crystal & space group & functional & result \\
\hline
Mn$_3$Nb$_2$Sc & P4/mmm & r2SCAN with spin–orbit coupling & m$_{orb}$(Sc) for M ∥ c 0.007 μB \\
Ru$_2$FeLa$_2$ & Immm & r2SCAN with spin–orbit coupling & m$_{orb}$(La) for M ∥ c -0.005 μB; m$_{orb}$(Fe) for M ∥ c 0.055 μB; orbital moment μ$_L$ of Fe for b-axis magnetisation 0.057 μB \\
Mn$_2$CaB$_6$ & Immm & r2SCAN with spin–orbit coupling & orbital moment μ$_L$ of Mn for b-axis magnetisation 0.010 μB; m$_{orb}$(Mn) for M ∥ c -0.003 μB \\
In$_4$MnLa & Pmma & r2SCAN with spin–orbit coupling & m$_{orb}$(Mn) for M ∥ c 0.029 μB; orbital moment μ$_L$ of Mn for spins parallel to the a axis 0.009 μB \\
RhCr$_2$Te$_6$ & P$\bar{3}$1m & r2SCAN with spin–orbit coupling & m$_{orb}$(Cr) for M ∥ c 0.012 μB; m$_{orb}$(Rh) for M ∥ c 0.004 μB; m$_{orb}$(Te) for M ∥ c 0.004 μB; m$_{orb}$(Cr) for M ∥ [1 $\bar{1}$ 0] 0.004 μB; m$_{orb}$(Rh) for M ∥ [1 $\bar{1}$ 0] -0.003 μB; m$_{orb}$(Te) for M ∥ [1 $\bar{1}$ 0] 0.012 μB \\
C$_8$H$_{24}$MnN$_2$Se$_{10}$Sn$_4$ & I$\bar{4}$ & r2SCAN with spin–orbit coupling & m$_{orb}$(Mn) for M ∥ c 0.013 μB; orbital moment of Mn with magnetisation in the [0.70 1 0] direction 0.012 μB \\
CoTa$_2$Ti$_2$ & I4/mmm & r2SCAN with spin–orbit coupling & m$_{orb}$(Ti) for M ∥ c -0.026 μB; m$_{orb}$(Ta) for M ∥ c 0.001 μB; m$_{orb}$(Ti) for M ∥ [110] -0.030 μB; m$_{orb}$(Ta) for M ∥ [110] 0.003 μB; m$_{orb}$(Co) for M ∥ [110] 0.058 μB \\
Pt$_2$Pd$_5$Fe$_4$ & C2/m & r2SCAN with spin–orbit coupling & orbital moment μ$_L$ of Pt for b-axis magnetisation 0.111 μB; orbital moment of Pt with magnetisation in the [1 0 −0.58] direction 0.109 μB \\
Ni3Pt & C2/m & r2SCAN with spin–orbit coupling & orbital moment of Pt with magnetisation in the [1 0 −0.90] direction 0.067 μB; orbital moment of Pt with magnetisation in the [0.31 0 1] direction 0.070 μB \\
NiMnZr$_4$ & I422 & r2SCAN with spin–orbit coupling & m$_{orb}$(Zr) for M ∥ c -0.008 μB; m$_{orb}$(Mn) for M ∥ c -0.006 μB; m$_{orb}$(Zr) for M ∥ [110] -0.013 μB; m$_{orb}$(Mn) for M ∥ [110] -0.001 μB \\
IrCoMn$_2$ & I$\bar{4}$m2 & r2SCAN with spin–orbit coupling & m$_{orb}$(Ir) for M ∥ c 0.063 μB; orbital moment μ$_L$ of Ir for spins parallel to the a axis 0.113 μB \\
Co2Pd3Pt & C2/m & r2SCAN with spin–orbit coupling & m$_{orb}$(Pt) for M ∥ [1 0 $\bar{2}$] 0.121 μB \\